Task: estimate the r2SCAN meta-GGA result for orthorhombic Hf₃Nb₃Pt₂ intermetallic (Pmm2, orthorhombic) (lattice fixed to that of Ta₃Nb₃Pt₂).
Answer: DOS within ~0.2 eV of EF 0.554 states/eV per atom, Voigt–Reuss–Hill shear modulus 105.2 GPa, aggregate Young's modulus Y (VRH) 274.7 GPa, polycrystalline Poisson's ratio ν (Hill average) 0.306, isotropic aggregate VP 5.094 km s⁻¹ and isotropic aggregate VS 2.694 km s⁻¹

Q: What does HSE06 hybrid DFT give for Sc4IrAg2Zn (R-3m) (at 8 GPa)?
A: The DOS within ~0.2 eV of EF is 0.518 states/eV per atom.

Task: estimate the DFT (PBEsol) result for monoclinic Y₂Ni₂Ga₃ intermetallic (C2/m, monoclinic) (applied [010]–[001] shear of +1.5%).
Answer: DOS within ~0.2 eV of EF 0.711 states/eV per atom, strain energy 0.895 meV/atom and shear stress τ 1.139 GPa

Task: estimate the DFT-LDA result for tetragonal Ca₄AuO₅ (calcium gold oxide) (I4/m, tetragonal).
Answer: DOS within ~0.2 eV of EF 0.464 states/eV per atom